YCo₅P₃ [Cmcm, No. 63] by DFT-r2SCAN -> average volume per atom 13 A^3/atom